{"compound": "surface reaction Ta(NH)F₅* → TaF₅* + NH* on the N termination of ε-phase TaN(101̄1)", "method": "harmonic transition-state theory on optB88-vdW//rev-vdW-DF2", "remark": "the same calculation in rev-vdW-DF2 missed its lab check on barriers; the barrier may be far too high, as the path may not begin at the reactant's lowest pose", "log10(k1/s⁻¹), forward step, T = 200 °C": 6.2, "log10(k1/s⁻¹), forward step, T = 300 °C": 7.4, "log10(k1/s⁻¹), forward step, T = 400 °C": 8.3, "log10 of the site-normalized backward rate constant in s⁻¹ at unit coverages, 300 °C": 1.2}
{"compound": "interstitial H in amorphous Ga-Zn oxide (Ga:Zn = 1:5)", "system": "150-atom sample no. 6", "method": "r2SCAN + transition-state theory", "remark": "a learned potential made the glass; not checked against measurements", "ratio of proton to deuteron diffusion coefficients at 100 °C": 1.4, "ratio of proton to deuteron diffusion coefficients at 200 °C": 1.3, "ratio of proton to deuteron diffusion coefficients at 300 °C": 1.3, "ratio of proton to deuteron diffusion coefficients at 400 °C": 1.3}
{"compound": "substitutional Si at a top-layer Al site of the Al-terminated Al₃Ti(110) surface", "method": "RPBE on rescaled rev-vdW-DF2 geometries", "remark": "the same calculation in rev-vdW-DF2 missed its lab check on pure metals", "Si_Al defect formation energy with chemical potentials from solid Si and solid Al [eV]": -0.29, "energy of the impurity at this site relative to the same kind of site 5.4 Å deep (negative means more stable here) [eV]": -0.16}
{"compound": "gas-phase reaction PdBr2 → PdBr + Br", "method": "a collision-limit estimate on ωB97M-V//PBE0-D3(BJ)", "remark": "not checked against measurements; unsure, as CCSD(T) disagrees; a ground state's spin is unsure", "log10(k∞,max/s⁻¹) at 200 °C": -1.3, "log10(k∞,max/s⁻¹) at 300 °C": 1.7, "log10(k∞,max/s⁻¹) at 400 °C": 3.8}
{"compound": "F-transfer step from adsorbed BF₂ to the Ru(0001) surface, BF₂* → BF* + F*", "method": "rev-vdW-DF2", "stretched F-B bond length in the TS geometry (bond breaking) [Å]": 2.12, "ν_imag of the transition state (magnitude, slab frozen) [cm^-1]": 262, "net Bader charge of the adsorbate at the transition state [e]": -0.47, "ΔE_ZPE‡ for the forward reaction [eV]": -0.05}
{"compound": "HfZrO4", "space_group": "Pc", "system": "C on O's site next to a vacancy of O, polar orthorhombic phase, Hf and Zr in alternate (001) planes, charge -1, spin 1/2, on the O site with 1 Hf and 2 Zr at a mean 2.11 Å and the O site with 2 Hf and 2 Zr at a mean 2.19 Å, about C1 symmetry, nucleus: Hf with 6 O at 2.09 to 2.29 Å and 1 C at 2.15 Å, 6.14 Å from the atom with the most spin", "method": "r2SCAN on HSE06 geometries", "remark": "this charge is never the stable one", "Voronoi spin population of the atom [electrons]": 0.020}
{"compound": "single Ru atom adsorbed at the B step edge (triangular microfacet) of Rh(111)", "method": "DFT (PBEsol)", "remark": "the adatom is metastable, as it's lower once it enters or rearranges the surface; functionals disagree on its spin", "ΔE(terrace → step foot) [eV]": -1.095}
{"compound": "MgIn₃", "space_group": "#221", "system": "orientation-averaged, single crystal, diffuse surface scattering (p = 0)", "method": "RPBE + a Boltzmann size-effect model", "remark": "not checked against measurements; its bulk resistivity comes from a calculation that missed its lab check", "film resistivity ρ at t = 5 nm, T = 295 K [uOhm cm]": 18.7, "film resistivity ρ at t = 10 nm, T = 295 K [uOhm cm]": 14.2, "film resistivity ρ at t = 20 nm, T = 295 K [uOhm cm]": 11.8, "film resistivity ρ at t = 50 nm, T = 295 K [uOhm cm]": 10.3}
{"compound": "the reaction C2* → 2 C* on Ni/Si-terminated NiSi(010) (axes b < a < c)", "method": "r2SCAN+rVV10//rev-vdW-DF2", "remark": "not checked against measurements; the surface itself rearranges", "energy change of the surface reaction, each species adsorbed on its own [eV]": -0.14}
{"compound": "the gas-phase dissociative ionization e⁻ + LaCl → La + Cl⁺ + 2 e⁻", "method": "CCSD(T)//ωB97X-D3(BJ)", "remark": "not checked against measurements; includes a large, rough spin-orbit shift; a ground state's spin is unsure; spin-contaminated; an atom's spin-orbit lowering may be too small", "thermochemical threshold at 0 K [eV]": 17.90}
{"compound": "amorphous In-Ga-Zn-O (In:Ga:Zn = 2:3:1)", "system": "O atom (bonded to 1 In and 2 Ga; 3.42 Å from the defect) at interstitial H (charge +1; as a hydroxyl; nearest metals Ga at 2.4 Å, In at 2.6 Å, In at 2.9 Å, Zn at 3.0 Å and Ga at 3.1 Å)", "method": "r2SCAN meta-GGA", "remark": "such values missed their lab check; a learned potential made the glass; includes a lasting rearrangement of the glass", "¹⁷O NMR quadrupolar coupling parameter C_Q [MHz]": 6.46, "quadrupolar asymmetry parameter ηQ": 0.08}
{"compound": "bare α-Al₂O₃ (0001) substrate", "system": "surface O atom (bonded to 3 Al, and to Hf of the adsorbate; level with the adsorbate-free surface's top heavy atom) beside the adsorbed product of the step HfCl3* → HfCl2* + Cl* (earlier: HfCl4 dissociates at its bond to Cl), coverage = 0.73/nm2", "method": "r2SCAN+rVV10", "remark": "the product may have lower forms", "minimum bond distance r_min(O–Al) [Å]": 1.85, "longest O–Al bond length [Å]": 2.11, "substrate–adsorbate bond distance d(O–Hf) [Å]": 2.14}
{"compound": "amorphous InGaZnO4 of low density (4.75 g/cm³)", "system": "Zn atom (neighbours O at 1.88, 1.98, 2.00 and 2.08 Å; nearest metal Ga at 2.87 Å), defect-free, quenched sample 7", "method": "r2SCAN ΔSCF", "remark": "not checked against measurements; a learned potential made the glass", "ΔEB(Zn 2p) with respect to the pristine-film Zn average [eV]": -0.28}
{"compound": "AlEt3 adsorbed on bare α-quartz SiO2(0001), closed by siloxane bridges", "system": "molecular adsorption, coverage 0.70 nm⁻²", "method": "RPBE-D3//r2SCAN+rVV10", "remark": "not checked against measurements; counts from the monomer, though the vapour can be largely dimers", "binding energy to the surface (negative if bound) [eV]": -0.62}
{"compound": "Ir(111), with a quarter layer of O in fcc hollows (2×2)", "system": "surface O atom (bonded to Ir, and to W of the adsorbate; 0.8 Å above the adsorbate-free surface's top heavy atom) beside intact adsorbed WCl5, coverage 0.98 per nm²", "method": "PBEsol ΔSCF on r2SCAN+rVV10 geometries", "remark": "its lab check passed, but had no case like this; a bond of the surface opens", "BE(O 1s) relative to the Fermi edge with single-line experimental calibration [eV]": 530.91}
{"compound": "ScAl", "space_group": "#221", "system": "Al_Sc–V_Sc defect complex", "method": "PBEsol + transition-state theory with r2SCAN vibrations", "remark": "the same calculation in r2SCAN missed its lab check on diffusion in compounds", "log10 of the defect diffusion coefficient in cm²/s at 300 °C": -16.1}
{"compound": "monoclinic HfO2", "space_group": "P21/c", "system": "interstitial Ta, charge -2, spin 1/2, about C1 symmetry, nucleus: Hf with 7 O at 2.03 to 2.24 Å, 5.23 Å from the atom with the most spin", "method": "HSE06 hybrid DFT", "remark": "hardly checked against measurements for such a metal; this charge is never the stable one; the orbital term is left out, and may be large; the isotropic part lacks core polarization", "¹⁷⁷Hf HFC principal value Aii (lowest in magnitude) [MHz]": 21.7, "principal component of A(¹⁷⁷Hf) with the second-largest magnitude [MHz]": 22.4, "¹⁷⁷Hf principal hyperfine coupling constant (largest in magnitude) [MHz]": 26.3}
{"compound": "gaseous Se(SH)2", "method": "PBE0-D3(BJ)", "d(Se-S), centre to ligand [Å]": 2.189, "intrinsic atomic orbital charge on the central Se [e]": 0.11, "Bader partial charge on the Se centre [e]": 0.25}
{"compound": "Si_W substitutional defect in amorphous W₃₆Si₁₄N₅₀", "system": "arithmetic mean over sites", "method": "RPBE on r2SCAN geometries", "remark": "not checked against measurements; a learned potential made the glass; the glass settled further at some sites; some hops differ from the host atom's; sites were chosen for an easy hop of the host's atom", "binding energy to a neighboring W vacancy (positive = attractive) [eV]": 0.54}
{"compound": "(001) facet of monoclinic ZrO₂ (space group P21/c)", "system": "with water at a chemical potential of -1.5 eV from a free molecule's energy at 0 K, lowest termination found", "method": "r2SCAN+rVV10", "remark": "this method missed its lab check", "surface energy [J/m²]": 1.44}
{"compound": "an isolated pair of neutral Co and Ni atoms", "system": "lowest electronic state found", "method": "scalar-relativistic r2SCAN", "HOMO energy at 1.2 Å [eV]": -4.03, "HOMO energy at 1.3 Å [eV]": -3.81, "HOMO energy at 1.4 Å [eV]": -3.19, "HOMO energy at 1.5 Å [eV]": -2.78, "HOMO energy at 1.6 Å [eV]": -2.98, "HOMO energy at 1.8 Å [eV]": -3.24}
{"compound": "[Si(C₂H₄NO₂)(OH)₅]2− in water", "system": "octahedral, singlet, ligand bound by 1 amine N; ligand, in any protonation state: glycinate", "method": "B3LYP-D4/C-PCM with no outer waters", "O–H bond length for the most positively charged H [Å]": 0.966, "zero-point energy [kJ/mol]": 369.4, "CN(Si)": 6}
{"compound": "dissociation of [Fe(C₃H₄N₂)(H₂O)₅]³⁺ into [Fe(C₃H₄N₂)(OH)(H₂O)₄]²⁺ and H⁺ in water", "system": "ligand, in any protonation state: pyrazole", "method": "LC-ωPBE-D3(BJ)/SMD//B3LYP-D4 with no outer waters and a literature proton hydration energy", "remark": "the same calculation in ωB97M-V/SMD missed its lab check; the method's mean absolute error on like measurements is 4.1 log units", "ionisation constant pKa at 25 °C": -5.7}
{"compound": "(2×1) Si(001) with H termination everywhere else", "system": "band of the Ge-H stretch of GeH bonded to Ge and two Si (one mode per cell) at the reacting site after the step H2O(g) → OH* + H* (at the two atoms of one dimer (bare Ge and bare Ge)), lateral cell size 2.4 nm²", "method": "DFT (PBEsol)", "remark": "the product may have lower forms", "d_avg of the bonds involved in the stretching mode [Å]": 1.546}